| compound | symmetry | system | method | result |
|---|---|---|---|---|
| TiTa2Mo5 | I4/mmm | neutral Ti-on-Mo antisite (next to 8 Mo), 32-atom cell | HSE03 | average DOS within approximately ±0.4 eV of the Fermi level 0.824 states/eV per atom |
| KAu3Sn3(100) slab | Pmmn | 9.3 Å thick layer | DFT-PBEsol | theoretical bandgap 0.00 eV |
| Ca2MnSnSe4 | P2/m | neutral Mn vacancy, 32-atom supercell, referenced to the pure elements | DFT-r2SCAN | energy of formation 2.13 eV |
| W4Rh5Zn | P4/mmm | (110) surface, 5.8 Å film | DFT-r2SCAN | work function Φ 4.68 eV |